DFT results

[r²SCAN] Hf1 Nb2 O6 (space group No. 136): E_form = -3.05 eV/atom
[r2SCAN for the defects, against the other code's G0W0 band edges] BaIn4O7 (space group Cmcm): p-type pinning energy E_pin(p) − E_VBM(G₀W₀) = 1.60 eV, n-type doping limit below the G0W0 CBM = -1.30 eV
[r²SCAN] Ag1 Ba2 In1 O4 (space group No. 123): atomic volume = 18.6 Å^3/atom
[r2SCAN+rVV10] ordered RuTe0.25Se1.75 (space group No. 6): bulk modulus B0 = 141 GPa
[RPBE] Ag3 In2 Mn1 (space group No. 164), (01-12) surface plane: DFT (RPBE) adsorption energy for H* = 0.26 eV, ΔE_ads(CO) at the RPBE level = -0.77 eV, RPBE ΔΔE_ads (H − CO) = 1.03 eV
[r2SCAN+rVV10] Pd3Pb3Bi4 (space group I422), (001) surface: surface energy γ = 0.61 J/m^2
[r²SCAN] Nb4 O5 (space group No. 137): E_compound − E_competing phases = 14 meV atom⁻¹
[r²SCAN] Pt3 Th1 (space group No. 221), (221) surface plane: workfunction = 3.82 eV
[r²SCAN] Sr8Ti7GeO24 (space group Pm-3m): theoretical bandgap energy = 2.31 eV
[r²SCAN] TmAl2Ge2 (space group P-3m1) (remark: 4f moments left out): net magnetic moment μ = 0.00 μB per atom
[G0W0@r2SCAN] Al2 Li8 S16 Sb1 V1 Zn4 (space group No. 3): theoretical G₀W₀ gap = 2.77 eV
[HSE] Al17 Gd8 Lu4 N3 O45 Si3 (space group No. 1): theoretical Eg^dir = 4.90 eV, theoretical band gap including spin-orbit coupling = 4.89 eV
[DD-r2SCANH with spin-orbit coupling] ordered CuGaAl2Te0.5S4.5 (space group No. 1): theoretical bandgap energy = 3.05 eV
[HSE] niobyl phosphate (space group No. 33): theoretical Eg^dir = 3.90 eV, theoretical band gap including spin-orbit coupling = 3.88 eV
[r²SCAN] Ni1 Ru1 Tc2 (space group No. 63), (041) surface plane, without spin polarization: workfunction = 4.90 eV
[r²SCAN] Mg5 O36 Pt1 V12 (space group No. 2): bulk modulus B0 = 56 GPa